Relaxed structures from a DFT study of interstitial C near the interface of nitrided SiO2 on 4H-SiC(11-20)

They can include metastable forms and reference structures, such as a clean host or a free molecule. Learned potentials proposed many of the starting structures, and made any amorphous part.

A periodic cell (C69H4N12O60Si107, charge +1, net moment 1 μB), relaxed in r2SCAN:
252
Lattice="10.6618 0 0 0 10.0772 0 0.2082 1.0451 27.3764" pbc="T T T"
Si 2.628 0.16 0.612
C 2.709 2.118 0.584
Si 7.999 0.39 0.724
Si 0.944 2.869 0.663
Si 9.986 5.381 0.741
Si 6.197 7.807 0.735
C 6.289 9.677 0.712
Si 6.249 2.824 0.812
Si 4.579 5.274 0.802
Si 0.937 7.834 0.792
N 7.845 2.14 0.912
N 0.895 4.631 0.885
N 6.201 4.584 0.932
N 4.624 7.027 0.91
N 10.01 7.128 0.917
N 0.997 9.595 0.856
C 0.033 2.118 2.147
C 8.934 4.656 2.135
C 3.612 9.649 2.136
Si 0.069 0.23 2.182
Si 5.367 0.251 2.217
Si 3.576 2.733 2.225
Si 8.905 2.763 2.189
C 3.585 4.63 2.243
Si 1.829 5.265 2.235
Si 7.165 5.275 2.221
C 1.876 7.145 2.235
C 7.203 7.161 2.166
Si 3.645 7.745 2.221
Si 8.976 7.794 2.198
C 8.955 9.694 2.15
C 5.339 2.132 2.273
Si 2.712 0.21 3.724
Si 8.063 0.241 3.741
C 2.686 2.109 3.742
Si 0.912 2.744 3.74
Si 9.821 5.277 3.747
C 0.932 9.679 3.748
C 6.282 9.682 3.738
C 8.058 2.143 3.759
Si 6.267 2.758 3.784
C 0.933 4.637 3.767
C 6.284 4.652 3.776
Si 4.496 5.267 3.783
C 4.516 7.167 3.776
C 9.828 7.178 3.76
Si 0.955 7.788 3.77
Si 6.295 7.791 3.75
Si 0.055 0.234 5.294
Si 5.389 0.233 5.285
C 0.044 2.127 5.287
C 5.376 2.128 5.303
Si 3.595 2.745 5.291
Si 8.934 2.755 5.301
C 3.602 4.635 5.304
C 8.936 4.644 5.285
Si 1.825 5.268 5.303
Si 7.163 5.279 5.307
C 1.839 7.164 5.299
C 7.173 7.171 5.287
Si 3.617 7.791 5.303
Si 8.947 7.796 5.298
C 3.609 9.679 5.272
C 8.94 9.683 5.281
C 2.711 2.128 6.831
C 8.043 2.132 6.836
Si 0.935 2.752 6.829
Si 6.266 2.757 6.837
C 0.939 4.64 6.835
C 6.272 4.645 6.837
Si 4.494 5.273 6.84
Si 9.828 5.276 6.829
C 4.502 7.169 6.837
C 9.834 7.17 6.829
Si 0.948 7.793 6.834
Si 6.277 7.795 6.825
C 0.943 9.681 6.833
C 6.274 9.682 6.82
Si 2.718 10.312 6.824
Si 8.05 10.316 6.826
C 5.376 2.134 8.364
C 10.71 2.129 8.366
Si 3.6 2.756 8.375
Si 8.933 2.755 8.376
C 3.604 4.644 8.371
C 8.936 4.643 8.365
Si 1.827 5.275 8.371
Si 7.162 5.28 8.37
C 1.837 7.169 8.362
C 7.169 7.171 8.355
Si 3.612 7.796 8.375
Si 8.945 7.795 8.365
C 3.607 9.685 8.365
C 8.941 9.683 8.363
Si 5.384 10.318 8.357
Si 10.717 10.314 8.379
C 2.708 2.133 9.919
C 8.04 2.133 9.915
Si 0.929 2.752 9.91
Si 6.263 2.762 9.898
C 0.936 4.641 9.903
C 6.271 4.65 9.903
Si 4.496 5.28 9.905
Si 9.821 5.273 9.906
C 4.508 7.176 9.911
C 9.838 7.168 9.895
Si 0.954 7.793 9.9
Si 6.285 7.8 9.892
C 0.944 9.682 9.925
C 6.276 9.686 9.883
Si 2.72 10.315 9.915
Si 8.053 10.317 9.905
C 5.379 2.147 11.427
C 10.701 2.128 11.445
C 8.922 4.639 11.448
C 3.618 4.656 11.44
Si 1.832 5.267 11.434
Si 7.149 5.286 11.441
C 1.849 7.173 11.421
C 7.177 7.181 11.42
Si 8.964 7.799 11.431
C 8.938 9.69 11.444
Si 5.396 10.323 11.414
Si 8.917 2.745 11.467
Si 3.59 2.765 11.461
Si 3.629 7.799 11.456
C 3.609 9.695 11.458
Si 10.715 10.308 11.478
C 6.289 9.693 12.949
C 2.663 2.146 13.041
C 8.016 2.126 13.044
Si 0.888 2.724 13.013
Si 6.248 2.773 12.983
C 0.93 4.627 12.979
C 6.264 4.662 13.016
Si 4.48 5.292 13.002
Si 9.843 5.284 12.957
C 4.552 7.174 13.022
C 9.888 7.171 12.961
Si 0.995 7.789 12.978
Si 6.317 7.799 12.979
Si 2.7 10.339 13.005
Si 8.066 10.299 13.013
C 0.948 9.677 13.074
N 2.014 7.108 14.246
N 10.572 2.007 14.325
N 5.219 2.145 14.258
N 3.491 4.628 14.316
N 7.322 7.14 14.279
N 9.009 9.581 14.35
Si 1.882 5.373 14.413
Si 8.935 7.819 14.441
Si 5.336 10.459 14.36
Si 8.988 2.766 14.538
Si 3.638 2.876 14.469
C 8.996 4.668 14.539
Si 7.241 5.38 14.461
Si 3.588 7.826 14.487
C 3.643 9.691 14.481
Si 10.598 10.332 14.554
H 3.137 10.05 15.388
O 6.335 10.11 15.567
O 0.917 5.153 15.73
H 8.41 2.275 15.808
O 6.461 4.92 15.801
O 9.642 7.109 15.752
Si 9.977 5.497 15.902
O 4.188 7.342 15.92
O 3.135 2.527 15.998
O 0.463 9.899 16.063
O 4.156 4.691 17.128
Si 6.417 10.027 17.142
Si 5.742 5.05 17.22
Si 3.333 3.331 17.408
O 9.526 5.03 17.387
Si 4.667 7.602 17.438
O 7.834 9.388 17.512
O 5.192 9.114 17.658
Si 0.566 9.977 17.687
O 6.421 1.421 17.757
O 5.863 6.562 17.763
O 0.418 1.444 18.115
O 1.903 3.597 18.087
O 1.99 9.437 18.233
O 6.407 4.005 18.251
O 4.217 2.504 18.5
O 3.464 7.34 18.488
O 10.123 9.141 18.548
Si 5.825 2.567 18.693
Si 8.564 9.297 18.936
Si 0.951 2.665 19.004
Si 9.869 5.001 18.956
O 0.417 6.041 19.285
Si 2.753 8.518 19.328
O 10.317 3.527 19.44
O 7.903 8.023 19.679
O 8.606 5.47 19.876
O 8.286 10.58 19.9
O 3.921 9.348 20.071
O 6.307 2.32 20.204
O 1.81 2.176 20.281
O 1.772 7.917 20.476
Si 0.646 6.795 20.699
Si 8.428 6.878 20.66
Si 7.218 1.187 20.906
O 9.875 7.397 21.196
O 6.167 10.135 21.429
Si 4.566 9.843 21.453
Si 2.363 1.864 21.747
O 3.793 1.128 21.816
O 1.024 5.722 21.867
O 7.385 6.682 21.89
O 8.067 1.941 22.071
O 1.217 0.964 22.473
O 2.621 3.197 22.64
O 9.696 4.074 22.605
O 4.294 8.697 22.561
O 7.012 4.239 22.81
Si 8.325 3.257 22.961
Si 6.671 5.805 23.022
Si 0.181 5.13 23.11
O 5.154 6.308 23.347
Si 4.874 7.885 23.808
O 10.083 6.327 23.888
O 6.4 8.336 24.11
Si 0.999 10.861 24.064
Si 2.292 3.41 24.21
O 1.182 4.578 24.241
O 10.09 10.767 24.378
O 8.489 2.801 24.517
O 1.848 9.591 24.556
O 1.608 2.08 24.823
C 7.498 5.901 24.805
O 7.513 10.496 24.919
O 8.891 8.27 25.021
Si 8.831 1.342 25.141
O 3.578 3.753 25.109
O 3.966 8.209 25.114
Si 9.231 6.713 25.166
Si 7.414 8.925 25.201
O 6.838 5.369 25.636
Si 2.818 9.17 25.779
Si 4.024 3.973 26.649
O 9.663 6.133 26.584
O 6.95 8.401 26.644
O 3.38 10.481 26.615
O 9.091 1.303 26.726
H 0.408 3.623 26.798
O 1.876 8.348 26.806
O 5.558 3.415 26.881
O 4.116 5.604 26.863
H 5.947 11.064 27.203

A periodic cell (C69H4N12O60Si107, charge +1, net moment 1 μB), relaxed in r2SCAN:
252
Lattice="10.6618 0 0 0 10.0772 0 0.2082 1.0451 27.3764" pbc="T T T"
C 2.689 2.161 0.548
Si 2.636 0.168 0.589
Si 8.08 0.421 0.727
Si 0.897 2.89 0.676
Si 9.956 5.404 0.673
Si 6.25 7.827 0.701
C 6.35 9.715 0.691
N 0.891 4.654 0.843
Si 4.65 5.305 0.805
Si 0.951 7.85 0.783
Si 6.432 2.903 0.858
N 6.28 4.631 0.891
N 4.673 7.049 0.908
N 10.026 7.15 0.898
N 1.015 9.618 0.853
N 7.969 2.171 0.973
C 8.975 4.687 2.143
C 3.641 9.685 2.113
Si 0.103 0.246 2.193
Si 5.403 0.269 2.186
C 0.074 2.136 2.177
C 5.371 2.161 2.184
Si 3.604 2.775 2.18
Si 8.976 2.799 2.248
C 3.612 4.662 2.206
Si 1.839 5.293 2.204
Si 7.219 5.317 2.222
C 1.9 7.17 2.224
C 7.239 7.195 2.155
Si 3.673 7.77 2.205
Si 9.013 7.815 2.192
C 8.995 9.713 2.159
Si 2.748 0.236 3.714
Si 8.094 0.264 3.742
C 2.735 2.137 3.709
Si 0.96 2.77 3.746
C 0.968 4.662 3.749
Si 9.857 5.307 3.744
Si 6.322 7.819 3.737
C 0.969 9.702 3.747
C 6.308 9.713 3.717
C 8.087 2.168 3.775
Si 6.303 2.79 3.766
C 6.309 4.68 3.752
Si 4.518 5.297 3.768
C 4.54 7.197 3.762
C 9.861 7.204 3.756
Si 0.987 7.81 3.768
Si 0.085 0.255 5.293
Si 5.415 0.254 5.273
C 0.077 2.15 5.28
C 5.403 2.151 5.271
Si 3.625 2.77 5.275
Si 8.964 2.78 5.313
C 3.629 4.658 5.286
C 8.964 4.669 5.277
Si 1.852 5.292 5.295
Si 7.189 5.302 5.299
C 1.866 7.187 5.294
C 7.197 7.196 5.273
Si 3.642 7.814 5.297
Si 8.974 7.818 5.295
C 3.637 9.703 5.26
C 8.968 9.705 5.277
C 2.738 2.149 6.811
C 8.068 2.152 6.834
Si 0.962 2.773 6.828
Si 6.293 2.778 6.825
C 0.962 4.661 6.823
C 6.294 4.665 6.822
Si 4.517 5.294 6.832
Si 9.851 5.297 6.828
C 4.524 7.189 6.828
C 9.856 7.19 6.824
Si 0.97 7.812 6.832
Si 6.299 7.816 6.819
C 0.967 9.7 6.829
C 6.296 9.704 6.807
Si 2.741 10.332 6.818
Si 8.074 10.335 6.825
C 5.397 2.151 8.346
C 7.187 7.189 8.346
C 0.069 2.147 8.358
Si 3.621 2.773 8.365
Si 8.954 2.772 8.378
C 3.623 4.662 8.358
C 8.955 4.661 8.357
Si 1.847 5.292 8.366
Si 7.181 5.296 8.365
C 1.856 7.187 8.356
Si 3.631 7.813 8.37
Si 8.963 7.812 8.363
C 3.626 9.702 8.356
C 8.96 9.7 8.358
Si 0.075 10.331 8.378
Si 5.403 10.334 8.351
C 2.725 2.147 9.905
C 8.056 2.147 9.908
Si 0.946 2.766 9.908
Si 6.28 2.776 9.892
C 0.952 4.655 9.895
C 6.286 4.664 9.893
Si 4.512 5.294 9.9
Si 9.837 5.287 9.903
C 4.523 7.19 9.904
C 9.852 7.183 9.889
Si 0.968 7.807 9.897
Si 6.299 7.813 9.888
C 0.96 9.696 9.922
C 6.291 9.701 9.877
Si 2.736 10.328 9.91
Si 8.068 10.331 9.902
C 10.713 2.139 11.438
C 5.391 2.158 11.418
C 3.628 4.668 11.43
C 8.933 4.651 11.439
Si 1.843 5.278 11.431
Si 7.16 5.296 11.438
C 1.859 7.185 11.415
C 7.187 7.193 11.415
Si 8.974 7.81 11.428
C 8.949 9.701 11.44
Si 5.407 10.334 11.413
Si 3.602 2.776 11.453
Si 8.929 2.757 11.464
Si 3.64 7.81 11.453
C 3.62 9.706 11.452
Si 10.726 10.319 11.479
C 6.299 9.702 12.949
C 8.026 2.134 13.037
C 2.673 2.153 13.027
Si 0.897 2.73 13.011
Si 6.257 2.778 12.981
C 0.936 4.634 12.972
C 6.271 4.668 13.011
Si 4.487 5.299 12.997
Si 9.849 5.292 12.952
C 4.559 7.182 13.018
C 9.893 7.18 12.956
Si 1 7.798 12.974
Si 6.324 7.807 12.977
Si 2.708 10.345 13.003
Si 8.075 10.307 13.01
C 0.954 9.686 13.078
N 2.015 7.112 14.236
N 10.58 2.012 14.323
N 5.228 2.145 14.257
N 3.495 4.632 14.305
N 7.327 7.145 14.273
N 9.01 9.587 14.347
Si 1.885 5.378 14.409
Si 8.938 7.824 14.438
Si 5.344 10.457 14.369
Si 8.995 2.773 14.535
Si 3.643 2.879 14.46
C 8.997 4.674 14.527
Si 7.24 5.386 14.463
Si 3.588 7.828 14.484
C 3.647 9.693 14.477
Si 10.599 10.337 14.57
H 3.14 10.052 15.383
O 6.318 10.071 15.587
O 0.915 5.157 15.723
O 9.646 7.112 15.746
H 8.412 2.281 15.802
O 6.451 4.933 15.801
Si 9.973 5.497 15.895
O 4.158 7.319 15.917
O 3.111 2.522 15.974
O 0.42 9.899 16.093
O 4.125 4.673 17.11
Si 5.711 5.035 17.217
Si 6.347 9.981 17.17
Si 3.289 3.32 17.392
O 9.486 5.007 17.357
Si 4.601 7.571 17.449
O 7.723 9.296 17.597
O 5.087 9.099 17.658
Si 0.495 9.939 17.729
O 6.367 1.386 17.76
O 5.812 6.545 17.773
O 1.851 3.577 18.058
O 0.396 1.404 18.169
O 6.366 3.969 18.233
O 1.894 9.345 18.277
O 4.163 2.485 18.483
O 3.394 7.274 18.484
O 10.028 9.122 18.578
Si 5.77 2.54 18.687
Si 9.783 4.986 18.938
Si 0.91 2.667 19.011
Si 8.476 9.256 19.016
O 0.333 6.021 19.268
O 10.257 3.515 19.419
Si 2.668 8.421 19.358
O 8.505 5.467 19.818
O 7.83 8.014 19.824
O 8.223 10.578 19.936
O 3.829 9.254 20.102
O 6.22 2.288 20.204
O 1.785 2.236 20.301
O 1.714 7.802 20.522
Si 0.564 6.698 20.72
Si 8.331 6.797 20.742
Si 7.115 1.152 20.924
O 9.804 7.285 21.259
O 6.091 10.056 21.39
Si 4.499 9.763 21.465
Si 2.386 1.889 21.739
O 3.775 1.088 21.789
O 0.889 5.548 21.84
O 7.34 6.523 21.991
O 7.872 1.906 22.144
O 9.226 4.262 22.413
O 1.242 1.005 22.496
O 2.705 3.212 22.647
O 4.237 8.636 22.599
Si 8.076 3.259 22.997
O 6.711 4.149 23.05
Si 10.537 5.029 22.994
Si 6.733 5.76 23.293
O 5.234 6.332 23.605
O 0.572 3.944 23.941
Si 4.924 7.917 23.862
O 10.188 6.242 23.989
Si 2.048 3.386 24.106
O 6.393 8.543 24.051
Si 1.1 10.826 24.083
O 8.526 2.807 24.502
O 1.902 9.517 24.538
O 10.207 10.807 24.453
O 7.662 5.943 24.636
O 1.876 1.965 24.854
O 8.902 8.212 24.98
O 7.621 10.514 24.993
O 2.866 4.348 25.107
Si 9.081 6.608 25.087
Si 8.919 1.38 25.155
O 4.042 8.227 25.195
Si 7.47 8.926 25.164
Si 2.861 9.159 25.786
O 5.036 3.249 25.904
C 6.09 3.267 26.503
Si 3.589 4.182 26.511
O 9.509 6.129 26.585
O 6.968 8.416 26.614
O 3.409 10.485 26.623
O 9.185 1.395 26.748
H 0.371 3.614 26.814
O 4.246 5.607 26.846
O 1.913 8.356 26.822
H 6.013 11.044 27.155

A periodic cell (C69H4N12O60Si107, charge +2), relaxed in r2SCAN:
252
Lattice="10.6618 0 0 0 10.0772 0 0.2082 1.0451 27.3764" pbc="T T T"
Si 2.638 0.161 0.593
C 2.744 2.12 0.582
Si 8.009 0.4 0.708
Si 0.981 2.839 0.665
Si 6.204 7.815 0.702
C 6.298 9.687 0.697
Si 6.256 2.847 0.785
Si 4.595 5.287 0.777
Si 9.994 5.389 0.82
Si 0.943 7.846 0.775
N 7.836 2.142 0.94
N 0.886 4.613 0.887
N 6.224 4.604 0.897
N 4.632 7.037 0.904
N 10.01 7.124 0.92
N 1.003 9.602 0.858
C 0.038 2.118 2.145
C 3.618 9.655 2.129
C 8.957 9.699 2.148
Si 0.071 0.23 2.175
Si 5.375 0.259 2.197
Si 3.59 2.737 2.212
Si 8.905 2.755 2.195
C 3.598 4.638 2.229
C 8.922 4.652 2.17
Si 1.852 5.274 2.226
Si 7.153 5.286 2.212
C 1.877 7.151 2.227
C 7.202 7.169 2.156
Si 3.653 7.755 2.204
Si 8.964 7.808 2.195
C 5.348 2.142 2.253
Si 2.718 0.216 3.711
Si 8.063 0.245 3.734
C 2.692 2.116 3.733
Si 0.919 2.745 3.731
Si 6.294 7.801 3.735
C 0.936 9.684 3.744
C 6.282 9.69 3.729
C 8.061 2.145 3.764
Si 6.269 2.763 3.769
C 0.935 4.64 3.755
C 6.284 4.657 3.768
Si 4.498 5.275 3.771
Si 9.828 5.287 3.759
C 4.516 7.173 3.768
C 9.832 7.182 3.756
Si 0.959 7.796 3.76
Si 0.057 0.238 5.286
Si 5.39 0.24 5.272
C 0.045 2.131 5.281
C 5.377 2.133 5.291
Si 3.596 2.748 5.279
Si 8.934 2.757 5.298
C 3.603 4.639 5.294
C 8.934 4.648 5.288
Si 1.831 5.276 5.296
Si 7.16 5.286 5.297
C 1.841 7.168 5.294
C 7.172 7.177 5.278
Si 3.619 7.8 5.291
Si 8.944 7.805 5.291
C 3.611 9.685 5.266
C 8.941 9.688 5.278
C 2.712 2.133 6.822
C 8.042 2.137 6.833
Si 0.934 2.756 6.822
Si 6.262 2.762 6.825
C 0.938 4.644 6.827
C 6.271 4.65 6.829
Si 4.492 5.28 6.831
Si 9.828 5.284 6.827
C 4.501 7.173 6.831
C 9.834 7.174 6.824
Si 0.948 7.8 6.826
Si 6.277 7.803 6.815
C 0.943 9.686 6.829
C 6.272 9.688 6.811
Si 2.719 10.318 6.816
Si 8.05 10.321 6.82
C 7.166 7.176 8.347
Si 5.384 10.323 8.35
C 5.375 2.138 8.354
C 10.708 2.133 8.361
Si 3.596 2.761 8.367
Si 8.928 2.76 8.372
C 3.604 4.648 8.362
C 8.935 4.647 8.361
Si 1.825 5.281 8.367
Si 7.156 5.286 8.363
C 1.836 7.173 8.357
Si 3.613 7.804 8.368
Si 8.943 7.802 8.36
C 3.604 9.69 8.359
C 8.939 9.687 8.357
Si 10.716 10.319 8.375
C 2.707 2.136 9.912
C 8.037 2.137 9.911
Si 0.923 2.757 9.907
Si 6.255 2.766 9.892
C 0.936 4.644 9.897
C 6.27 4.653 9.896
Si 4.49 5.286 9.903
Si 9.816 5.279 9.905
C 4.504 7.179 9.906
C 9.834 7.171 9.889
Si 0.953 7.799 9.898
Si 6.285 7.806 9.887
C 0.94 9.686 9.922
C 6.271 9.69 9.876
Si 2.72 10.32 9.912
Si 8.051 10.322 9.903
C 10.699 2.132 11.441
C 5.375 2.15 11.419
C 8.921 4.642 11.443
C 3.615 4.66 11.433
Si 1.825 5.273 11.437
Si 7.142 5.29 11.441
C 1.843 7.176 11.417
C 7.172 7.184 11.414
Si 8.962 7.804 11.432
C 8.935 9.693 11.438
Si 5.394 10.328 11.414
Si 8.91 2.749 11.467
Si 3.582 2.769 11.461
Si 3.627 7.805 11.457
C 3.603 9.699 11.456
Si 10.714 10.314 11.482
C 6.284 9.695 12.943
C 8.012 2.128 13.038
C 2.66 2.151 13.035
Si 0.881 2.728 13.016
Si 6.24 2.777 12.982
C 0.928 4.631 12.976
C 6.26 4.665 13.009
Si 4.473 5.298 13.004
Si 9.835 5.287 12.959
C 4.546 7.177 13.018
C 9.883 7.174 12.957
Si 0.992 7.796 12.983
Si 6.314 7.803 12.98
Si 2.698 10.345 13.011
Si 8.06 10.304 13.016
C 0.942 9.682 13.072
N 5.212 2.147 14.25
N 2.012 7.112 14.24
N 10.565 2.01 14.319
N 3.483 4.632 14.306
N 7.318 7.14 14.272
N 9.007 9.58 14.338
Si 1.875 5.379 14.42
Si 8.928 7.818 14.45
Si 5.336 10.462 14.368
Si 8.982 2.771 14.542
Si 3.632 2.88 14.477
C 8.99 4.67 14.53
Si 7.233 5.38 14.467
Si 3.586 7.831 14.495
C 3.639 9.696 14.481
Si 10.595 10.338 14.566
H 3.14 10.052 15.393
O 6.347 10.107 15.557
O 0.907 5.154 15.725
O 9.637 7.105 15.75
H 8.398 2.272 15.804
O 6.448 4.913 15.793
Si 9.966 5.49 15.908
O 4.19 7.339 15.913
O 3.121 2.531 15.992
O 0.443 9.895 16.062
O 4.147 4.688 17.111
Si 6.418 10.031 17.143
Si 5.732 5.044 17.224
Si 3.32 3.333 17.414
O 9.491 4.991 17.363
Si 4.666 7.601 17.44
O 7.836 9.399 17.513
O 5.188 9.116 17.638
O 6.406 1.433 17.732
O 5.863 6.56 17.748
Si 0.551 9.976 17.697
O 0.415 1.449 18.096
O 1.888 3.602 18.08
O 6.395 3.998 18.247
O 1.98 9.424 18.204
O 4.204 2.5 18.492
O 3.459 7.337 18.476
O 10.108 9.15 18.559
Si 5.812 2.561 18.695
Si 9.833 4.988 18.941
Si 0.94 2.667 19.002
Si 8.545 9.293 18.954
O 0.374 6.048 19.22
Si 2.737 8.514 19.315
O 10.303 3.523 19.432
O 7.876 8.007 19.661
O 8.564 5.451 19.842
O 8.255 10.568 19.919
O 3.898 9.358 20.048
O 6.28 2.303 20.2
O 1.803 2.167 20.269
O 1.738 7.909 20.44
Si 0.614 6.78 20.646
Si 8.377 6.85 20.65
Si 7.19 1.183 20.93
O 9.842 7.361 21.162
O 6.131 10.129 21.441
Si 4.534 9.815 21.453
Si 2.342 1.856 21.742
O 3.752 1.091 21.837
O 1.015 5.67 21.774
O 7.337 6.653 21.867
O 8.038 1.959 22.078
O 1.173 0.984 22.467
O 4.23 8.631 22.515
O 2.61 3.194 22.626
O 9.616 4.152 22.616
O 6.925 4.226 22.82
Si 8.257 3.294 22.969
Si 10.826 5.161 23.049
Si 6.724 5.807 23.106
O 5.215 6.328 23.457
O 10.209 6.471 23.787
Si 4.856 7.897 23.796
O 6.298 8.554 24.071
Si 0.962 10.882 24.055
Si 2.259 3.425 24.183
O 1.143 4.589 24.2
O 7.638 6.063 24.44
O 10.059 10.783 24.384
O 8.466 2.818 24.512
O 1.808 9.614 24.559
O 1.581 2.099 24.818
Si 9.022 6.785 24.783
O 8.831 8.36 24.917
O 7.472 10.575 25.03
O 3.536 3.776 25.101
O 3.923 8.204 25.1
Si 8.82 1.385 25.151
Si 7.352 8.989 25.173
Si 2.796 9.173 25.75
O 9.35 4.67 26.326
C 9.482 5.85 26.436
Si 4.033 3.996 26.614
O 6.958 8.394 26.624
O 3.372 10.475 26.609
O 9.136 1.361 26.741
O 5.589 3.48 26.828
H 0.509 3.551 26.785
O 1.867 8.349 26.801
O 4.105 5.623 26.858
H 5.964 11.076 27.183
